DFT results

Q: What does r²SCAN give for inverse perovskite InSc3N?
A: The mass per unit volume is 4.95 g/cm^3, the energy of cohesion is 5.13 eV atom⁻¹ and the DOS at the Fermi level is 0.474 per eV per atom.